Within HSE06, InTa3O9 (P2_1/m) is found to have a calculated least direct gap of 4.58 eV.
Within the study of a defect (r2SCAN+rVV10, against HSE06's band edges), zinc-site lithium (LiZn) in CdZn4Te4Se (Imm2) is found to have a dopant's formation energy in mid-gap of 0.02 eV.
CaSc4O6 (Cmcm) was studied in r2SCAN+rVV10, where its elongation of the equilibrium shape equals 1, its flatness of the equilibrium shape equals 1.055, its mean surface energy of the equilibrium shape equals 1.36 J/m² and its formation energy of a 5 nm particle equals -3.408 eV per atom.
Within r²SCAN, AcMnO3 (Pm-3m) is found to have a density of 8.81 g/cm³, an energy above competing phases of -67 meV/atom, a cohesive energy of 6.07 eV/atom and a states at Fermi level of 0.10 per eV per atom.
Within r²SCAN, RhInSb (F-43m) is found to have a shear modulus of 31 GPa and a Young's modulus of 84 GPa.
Within PBEsol, Ta4CN (C2/m) is found to have a calculated band gap of 0.00 eV.
Within r²SCAN, LaZnGa (P6_3/mmc) is found to have a formation energy of -0.61 eV per atom.
Within r2SCAN+rVV10, NiTiF6 (R-3) is found to have a bulk modulus of 34 GPa.
Within r2SCAN+U+rVV10, without spin-orbit coupling, at 300 K, orthorhombic perovskite scandium chromite is found to have a density-of-states mass of the electrons of 3.05 mₑ and a density-of-states mass of the holes of 7.38 mₑ.
spinel zinc gallate was studied in r2SCAN, of the electrons alone, at long wavelengths, where its birefringence equals 0.000 and its refractive index equals 1.960. Experimentally, ZnGa2O4 (Fd-3m) has a refractive index of 2.074 (spinel, single crystal, at 300 nm, ellipsometry).
Within HSE06, AgAlTeSe (Cc) is found to have a calculated band gap of 2.15 eV.
Ag2MgO4 (I4_1/amd) was studied in r2SCAN+U+rVV10, where its net magnetic moment equals 0.00 μB per atom.
ZrCdZn2 (P4/mmm) (no spin) was studied in r²SCAN, where its density equals 7.73 g/cm³, its cohesive energy equals 2.64 eV/atom and its states at Fermi level equals 0.399 per eV per atom.
Within G0W0 with spin-orbit coupling, zinc-blende cadmium sulfide is found to have a calculated band gap of 2.32 eV. As measured, CdS (F-43m) has a band gap of 2.4 eV (zincblende, 300 K, direct).
LiHg12 (Im-3) was studied in r2SCAN+rVV10, where its shear modulus equals 4 GPa and its Young's modulus equals 13 GPa.
CaLa4Si3O13 (P63) was studied in HSE06, where its calculated band gap equals 6.49 eV.
Within r²SCAN, ErCu4Be (P-6m2) is found to have a shear modulus of 45 GPa and a Young's modulus of 121 GPa.
Within BEEF-vdW, Sb4AsTe7 (P-3m1) (compare: mixture) is found to have a formation energy in BEEF-vdW of -0.047 eV per atom, a spread of the formation energy over BEEF-vdW's ensemble of 0.041 eV per atom, a spread of the energy above the mixture of its competing phases of 17 meV per atom and a share of the ensemble in which it lies below the mixture of its competing phases of 0.00 %.
Within r²SCAN, K2ZnSnSe4 (I-42m) is found to have a shear modulus of 16 GPa and a Young's modulus of 39 GPa.
Within r2SCAN+rVV10, a (102)-oriented surface of gallium bismuthide (GaBi) (P4/nmm) is found to have a surface energy of 0.43 J/m².
Within r²SCAN, MnGa2 (P-1) is found to have a volume of 15.1 Å³ per atom.
Ag8RuSb7S8 (P1) was studied in r2SCAN+rVV10, where its density equals 5.74 g/cm³, its energy above competing phases equals 198 meV/atom and its cohesive energy equals 3.20 eV/atom.
Within r2SCAN+rVV10, Mn2CoB2 (P4/mbm) is found to have a bulk modulus of 230 GPa.
Within r²SCAN, silicon monoselenide (SiSe) (Cmc2_1) is found to have a bulk modulus of 22 GPa.
A (10-2)-oriented surface of cadmium pyroborate (Cd2B2O5) (P-1) was studied in r²SCAN, where its ionization potential equals 6.20 eV.
Fe9Al15O32 (C2/m) was studied in r²SCAN (remark: the magnetic order is undecided), where its net magnetic moment equals 0.00 μB per atom.
A (001)-oriented surface of Ba2HfO4 (I4/mmm) was studied in r²SCAN, where its adsorption energy of whole H2 in r2SCAN equals -0.11 eV.
LiCaBi (Pnma) was studied in r2SCAN+rVV10, where its net magnetic moment equals 0.00 μB per atom.
The (101) surface of CsIn3O5 (Pnma) was studied in the study of adsorption in HSE06 (starting from r2SCAN's structures), where its adsorption energy of NH3 by HSE06 equals -0.60 eV.
Arsenic-site chromium (CrAs) in BiAsTe3 (P2_1/m) was studied in the study of a defect (r2SCAN+rVV10, against HSE06's band edges), where its defect's formation energy in mid-gap, under the growth that favours it equals 0.07 eV and its defect's formation energy in mid-gap on its cheapest site, under the growth that favours it equals 0.07 eV.
Within r2SCAN, from the Fermi surface, LaPdGe2 (Cmcm) is found to have a mean plasma frequency of 4.26 eV.
CaPt2Al2 (I4/mmm) was studied in r²SCAN, where its density equals 8.59 g/cm³, its cohesive energy equals 5.23 eV/atom and its states at Fermi level equals 0.391 per eV per atom.